DFT results

According to transition-state theory on r²SCAN+rVV10, bis(ethylcyclopentadienyl)ruthenium adsorbed on a full inhibitor layer of 1,3-diisopropylimidazol-2-ylidene (bound by IiPr → IiPr*; 1.3 per nm²) on clean Cu(111) surface (1.48 nm² cell) (remark: not checked against measurements; with estimated vibrations) has an Arrhenius activation energy for molecular desorption (250 °C) of 0.69 eV, a log10 of the prefactor of molecular desorption in s⁻¹ at 250 °C of 18.2, a lg(k_des/s⁻¹), molecular desorption, T = 150 °C of 10.0, a lg(k_des/s⁻¹), molecular desorption, T = 250 °C of 11.6 and a lg(k_des/s⁻¹), molecular desorption, T = 350 °C of 12.6.

At the transition-state theory on rev-vdW-DF2//r²SCAN+rVV10 level, bis(ethylcyclopentadienyl)ruthenium adsorbed on a full inhibitor layer of (dimethylamino)dimethyl(octyl)silane (bound by SiMe2(nOct)(NMe2) + H* → SiC10H23* + C2H7N; 2.8 per nm²) on a-SiO₂ with an OH site density of 4.1 sites/nm² (1.45 nm² cell) (remark: not checked against measurements; one patch of a glass that a learned potential made; the slab has a lower form; with estimated vibrations) shows an Arrhenius activation energy for molecular desorption (250 °C) of 0.93 eV, a lg(k_des/s⁻¹), molecular desorption, T = 150 °C of 7.1, a lg(k_des/s⁻¹), molecular desorption, T = 250 °C of 9.3 and a lg(k_des/s⁻¹), molecular desorption, T = 350 °C of 10.7.

At the transition-state theory on optB88-vdW//r²SCAN+rVV10 level, MoO2Cl2 adsorbed on a full inhibitor layer of pyridine (bound by pyridine → C5H4N* + ½ H2; 4.2 per nm²), less one molecule per cell, on clean Pt(111) surface (1.67 nm² cell) (remark: not checked against measurements; with estimated vibrations) shows an Arrhenius activation energy for molecular desorption (400 °C) of 1.32 eV, a lg(k_des/s⁻¹), molecular desorption, T = 250 °C of 4.6, a lg(k_des/s⁻¹), molecular desorption, T = 400 °C of 7.5 and a lg(k_des/s⁻¹), molecular desorption, T = 550 °C of 9.3.

According to transition-state theory on rev-vdW-DF2//r²SCAN+rVV10, dicarbonyl(cyclopentadienyl)(ethyl)ruthenium adsorbed on a full inhibitor layer of bis(dimethylamino)dimethylsilane (bound by SiMe2(NMe2)2 → SiC4H12N* + C2H6N*; 1.1 per nm²) on clean TiN(100) (1.78 nm² cell) (remark: not checked against measurements; its electronic state is in doubt; with estimated vibrations) has an Arrhenius activation energy for molecular desorption (250 °C) of 0.69 eV, a lg(k_des/s⁻¹), molecular desorption, T = 150 °C of 10.8 and a lg(k_des/s⁻¹), molecular desorption, T = 250 °C of 12.4.

At the transition-state theory on optB88-vdW//r²SCAN+rVV10 level, MoCl5 adsorbed on a full inhibitor layer of (dimethylamino)dimethyl(3,3,3-trifluoropropyl)silane (bound by SiMe2(C2H4CF3)(NMe2) → SiC6H13NF3* + CH3*; 1.3 per nm²), less one molecule per cell, on clean W(110) surface (1.48 nm² cell) (remark: not checked against measurements; with estimated vibrations) shows an Arrhenius activation energy for molecular desorption (400 °C) of 5.69 eV, a lg(k_des/s⁻¹), molecular desorption, T = 250 °C of -36.1, a lg(k_des/s⁻¹), molecular desorption, T = 400 °C of -23.9 and a lg(k_des/s⁻¹), molecular desorption, T = 550 °C of -16.1.

According to transition-state theory on optB88-vdW//r²SCAN+rVV10, bis(ethylbenzene)molybdenum adsorbed on amorphous HfO2 with 6.7 OH per nm² (1.19 nm² cell) (remark: not checked against measurements; crowded by its periodic images; one patch of a glass that a learned potential made) has an Arrhenius activation energy for molecular desorption (250 °C) of 1.40 eV, a lg(k_des/s⁻¹), molecular desorption, T = 150 °C of 1.1, a lg(k_des/s⁻¹), molecular desorption, T = 250 °C of 4.3, a lg(k_des/s⁻¹), molecular desorption, T = 350 °C of 6.5 and a lg(k_des/s⁻¹), molecular desorption, T = 450 °C of 8.0.

According to transition-state theory on rev-vdW-DF2//r²SCAN+rVV10, tris(acetylacetonato)ruthenium adsorbed on clean Ru(0001) surface (1.57 nm² cell) (remark: this method missed its lab check on desorption; crowded by its periodic images; the adsorbed molecule has a nearly broken bond) has an Arrhenius activation energy for molecular desorption (250 °C) of 4.10 eV, a lg(k_des/s⁻¹), molecular desorption, T = 150 °C of -26.0, a lg(k_des/s⁻¹), molecular desorption, T = 250 °C of -16.6, a lg(k_des/s⁻¹), molecular desorption, T = 350 °C of -10.3 and a lg(k_des/s⁻¹), molecular desorption, T = 450 °C of -5.7.

At the transition-state theory on HSE06-D3(BJ)//r²SCAN+rVV10 level, bis(cyclopentadienyl)dihydridomolybdenum adsorbed on a full inhibitor layer of acetic acid (bound by AcOH + NH2* → C2H3O2* + NH3; 4.3 per nm²), less one molecule per cell, on NH₂/NH-terminated amorphous Si₃N₄ (4.3 NH₂/nm², 4.3 NH/nm²) (1.16 nm² cell) (remark: not checked against measurements; one patch of a glass that a learned potential made; the slab has a lower form; with estimated vibrations) shows an Arrhenius activation energy for molecular desorption (250 °C) of 0.80 eV, a lg(k_des/s⁻¹), molecular desorption, T = 150 °C of 7.5, a lg(k_des/s⁻¹), molecular desorption, T = 250 °C of 9.3 and a lg(k_des/s⁻¹), molecular desorption, T = 350 °C of 10.5.

According to transition-state theory on HSE06-D3(BJ)//r²SCAN+rVV10, (1-ethyl-1,4-cyclohexadiene)(ethylbenzene)ruthenium adsorbed on Si(100)-(2×1):Cl with one Cl per dimer atom (1.18 nm² cell) (remark: not checked against measurements; an electron probably moves on adsorption; crowded by its periodic images; its electronic state is in doubt) has an Arrhenius activation energy for molecular desorption (250 °C) of 0.63 eV, a lg(k_des/s⁻¹), molecular desorption, T = 150 °C of 10.6, a lg(k_des/s⁻¹), molecular desorption, T = 250 °C of 12.0 and a lg(k_des/s⁻¹), molecular desorption, T = 350 °C of 13.0.

According to transition-state theory on r²SCAN+rVV10, MoF6 adsorbed on a full inhibitor layer of bis(dimethylamino)dimethylsilane (bound by SiMe2(NMe2)2 → SiC6H17N2* + ½ H2; 2.0 per nm²) on bare Mo(110) (1.54 nm² cell) (remark: not checked against measurements; the adsorbed precursor is ionized, so this holds only at about one per cell; with estimated vibrations) has an Arrhenius activation energy for molecular desorption (400 °C) of 2.50 eV, a log10 of the prefactor of molecular desorption in s⁻¹ at 400 °C of 15.3, a lg(k_des/s⁻¹), molecular desorption, T = 250 °C of -8.8, a lg(k_des/s⁻¹), molecular desorption, T = 400 °C of -3.4 and a lg(k_des/s⁻¹), molecular desorption, T = 550 °C of 0.0.